Within r2SCAN+rVV10, the hexagonal Ru(0001)/trigonal ZrTe2(0001) interface is found to have a separation work of 1.54 J m⁻², a shortest nearest-neighbor distance across the interface of 2.60 Å and a Φ(Ru) − Φ(ZrTe2) of 0.192 eV.
the cubic NaCl(100)/chalcopyrite AgGaTe2(103) interface, coincidence cell 2 was studied in r2SCAN+rVV10, where its separation work equals 0.158 J m⁻², its shortest nearest-neighbor distance across the interface equals 2.72 Å and its potential step due to the interface dipole equals -0.541 eV.
the orthorhombic perovskite NaMgF3(001)/orthorhombic CaTiO3(001) interface, coincidence cell 2 was studied in r2SCAN+rVV10, where its separation work equals 2.02 J m⁻², its shortest nearest-neighbor distance across the interface equals 2.01 Å and its potential step due to the interface dipole equals -0.0730 eV.
Within r2SCAN+rVV10, P4/mmm Ca3BN3(110) on P63mc MgTe(11-20) is found to have a separation work of 0.720 J m⁻², a shortest nearest-neighbor distance across the interface of 2.03 Å and a potential step due to the interface dipole of -2.01 eV.